Simulation summary

cubic TiBi (P2₁3) was studied in vdW-DF-C09 (remark: doubtful: it includes the strain energy of another functional's geometry), where its formation energy equals -0.2 eV/atom.

orthorhombic Y₃GaS₆ (Cmc2₁) was studied in HSE, where its formation energy equals -2.0 eV/atom.

tetragonal Cu₂AlBS₄ (I-4) was studied in DFT-LDA (remark: doubtful: it includes the strain energy of another functional's geometry), where its formation energy equals -0.7 eV/atom.

Within BEEF-vdW, monoclinic BaLaCuS₃ (P2₁/m) (remark: doubtful: it includes the strain energy of another functional's geometry) is found to have a formation energy of -1.8 eV/atom.

VNi6Si (P4/mmm) was studied in DFT-LDA, where its formation energy equals -0.4 eV/atom.

BaPdCuSi (R3m) was studied in BLYP (remark: doubtful: it includes the strain energy of another functional's geometry), where its formation energy equals -0.4 eV/atom.

A sheet of orthorhombic AuGaTe₂ (Ibam) (1 monolayer) was studied in PBEsol+D3 (remark: doubtful: it includes the strain energy of another functional's geometry), where its formation energy equals 0.1 eV/atom.

Within r²SCAN, trigonal CuSnSb (P3m1) is found to have a formation energy of 0.1 eV/atom.

Within r²SCAN, Cu8TiPt2 (Cm) is found to have a formation energy of -0.2 eV/atom.

monoclinic LaGaTeS (Pm) was studied in r²SCAN, where its formation energy equals -1.4 eV/atom.

tetragonal CaRuCoAs₂ (I-4m2) was studied in GGA-PBEsol, where its formation energy equals -0.6 eV/atom.

Within PET-MAD-S 1.6 (machine-learned potential), monoclinic BaTa₂Se₆ (C2/m) is found to have a formation energy of -1.1 eV/atom.

MnP-type IrSi (Pnma) was studied in r2SCAN-L (remark: doubtful: it includes the strain energy of another functional's geometry), where its formation energy equals -0.6 eV/atom. When it is measured, the formation enthalpy is -134 kJ/mol (298 K).

rhombohedral Mg₄Au₂In (R-3m) was studied in GGA-PBEsol, where its formation energy equals -0.4 eV/atom.

monoclinic TiSn₃S₇Se (Pm) was studied in TM (remark: doubtful: it includes the strain energy of another functional's geometry), where its formation energy equals -0.7 eV/atom.

monoclinic PdNb₂S₆ (C2/m) was studied in optB88-vdW, where its formation energy equals -1.0 eV/atom.